CHGNet 0.3.0 (machine-learned potential) run on Fe5Co2MnNi2 (P4/mmm), -3% uniaxial strain along [100] finished: strain-induced change in total energy = -1.828 meV atom⁻¹, σ (uniaxial, tension positive) = 1.613 GPa
MACE-MPA-0 (machine-learned potential) run on CoFeMn (I4mm), [100]–[001] shear strain: +3.38% finished: strain-induced change in total energy = 5.065 meV atom⁻¹, shearing stress (τ) = 4.291 GPa
PBE run on ordered Sn0.25Si0.75C (P-43m), -1% axial strain in the [111] direction finished: strain-induced change in total energy = 1.553 meV atom⁻¹, σ (uniaxial, tension positive) = -4.240 GPa
Tersoff (force field) run on Ge3Si (P-3m1), +2% biaxial strain in the (11-20) plane, other dimensions held finished: strain-induced change in total energy = 10.53 meV atom⁻¹, half-trace of the in-plane stress tensor (compression negative) = 3.677 GPa
GFN1-xTB (tight binding) run on ordered Si0.5Ge0.25Sn0.25 (Pmma), +1.6% [100] uniaxial strain, lateral dimensions fixed finished: strain-induced change in total energy = 2.076 meV atom⁻¹, σ (uniaxial, tension positive) = 1.772 GPa
Tersoff (force field) run on zinc blende AsGa, (110) biaxial strain, ε = -2% finished: strain-induced change in total energy = 7.572 meV atom⁻¹, half-trace of the in-plane stress tensor (compression negative) = -2.655 GPa
MACE-MPA-0 (machine-learned potential) run on Al4CoNiRu2 (Cmmm), (001) biaxial strain, ε = -2% finished: strain-induced change in total energy = 11.28 meV atom⁻¹, half-trace of the in-plane stress tensor (compression negative) = -7.128 GPa
PBE run on HgPd5 (P3m1), (11-20) biaxial strain, ε = +0.5% finished: strain-induced change in total energy = 0.425 meV atom⁻¹, half-trace of the in-plane stress tensor (compression negative) = 0.795 GPa
PBE+D3(BJ) run on ordered Sb2Te0.75Se2.25 (Pm), +0.5% axial strain in the [010] direction finished: strain-induced change in total energy = 0.123 meV atom⁻¹, σ (uniaxial, tension positive) = 0.295 GPa
PBEsol run on O6Pb2SnTi (P4mm), +0.5% axial strain in the [001] direction finished: strain-induced change in total energy = 0.028 meV atom⁻¹, σ (uniaxial, tension positive) = 0.308 GPa
r2SCAN run on CdK4P2 (R-3m), +0.8% axial strain in the [11-20] direction finished: strain-induced change in total energy = 0.190 meV atom⁻¹, σ (uniaxial, tension positive) = 0.210 GPa
r2SCAN run on ordered TaAs0.5P0.5 (Imm2), +3% axial strain in the [010] direction finished: strain-induced change in total energy = 10.21 meV atom⁻¹, σ (uniaxial, tension positive) = 6.701 GPa
r2SCAN run on SnSi5Ge6 (P3m1), +1.5% biaxial strain in the (0001) plane finished: strain-induced change in total energy = 5.610 meV atom⁻¹, half-trace of the in-plane stress tensor (compression negative) = 2.620 GPa
MACE-MPA-0 (machine-learned potential) run on BaCaO6Ti2 (P4/mmm), +2.25% axial strain in the [100] direction finished: strain-induced change in total energy = 4.207 meV atom⁻¹, σ (uniaxial, tension positive) = 4.690 GPa
rigid-ion Morse (force field) run on ordered Ge0.25Si0.75O2 (P321), (0001) in-plane biaxial strain of +2%, no out-of-plane cell relaxation (remark: doubtful) finished: strain-induced change in total energy = 7.029 meV atom⁻¹, half-trace of the in-plane stress tensor (compression negative) = 3.223 GPa
GFN1-xTB (tight binding) run on ordered In0.5Al0.5P (P-4m2), +2.4% axial strain in the [001] direction finished: strain-induced change in total energy = 2.215 meV atom⁻¹, σ (uniaxial, tension positive) = 1.278 GPa
PET-OMat-S (machine-learned potential) run on Bi2InSbTe6, sheet, biaxially strained in plane by +1% finished: strain-induced change in total energy = 1.295 meV atom⁻¹, average in-plane stress (tensile positive) = 0.616 N/m
PBE run on Cu2O (Pn-3m), +4.5% axial strain in the [110] direction finished: strain-induced change in total energy = 1.772 meV atom⁻¹, σ (uniaxial, tension positive) = 1.034 GPa
Stillinger-Weber (force field) run on CdZnS2 (P-4m2), -3% biaxial strain in the (001) plane finished: strain-induced change in total energy = 15.74 meV atom⁻¹, half-trace of the in-plane stress tensor (compression negative) = -3.695 GPa
PET-OMat-S (machine-learned potential) run on ordered ZnS0.8Se0.2 (R3m), -2% axial strain in the [0001] direction finished: strain-induced change in total energy = 3.025 meV atom⁻¹, σ (uniaxial, tension positive) = -2.276 GPa
LDA run on zinc-blende InAs (F-43m), -1.6% biaxial strain in the (001) plane finished: strain-induced change in total energy = 3.481 meV atom⁻¹, half-trace of the in-plane stress tensor (compression negative) = -1.308 GPa
SevenNet-0 (machine-learned potential) run on MgO3Zn2 (Cmc2_1), -3% axial strain in the [010] direction finished: strain-induced change in total energy = 3.896 meV atom⁻¹, σ (uniaxial, tension positive) = -3.268 GPa
PBEsol run on BiPb (P4/mmm), (110) biaxial strain, ε = -2% (remark: doubtful) finished: strain-induced change in total energy = 2.927 meV atom⁻¹
PET-OMat-S (machine-learned potential) run on LiI (P63mc), +2.4% biaxial strain in the (0001) plane finished: strain-induced change in total energy = 2.898 meV atom⁻¹, half-trace of the in-plane stress tensor (compression negative) = 0.546 GPa